Simulation summary

formula, functional, VBM of Si3N4 relative to Ca4Sb2O [eV], CBM of Si3N4 relative to Ca4Sb2O [eV]
trigonal silicon nitride (10-10)/tetragonal Ca4Sb2O(001) interface, r2SCAN+rVV10 with HSE06 band edges, -2.36, 2.42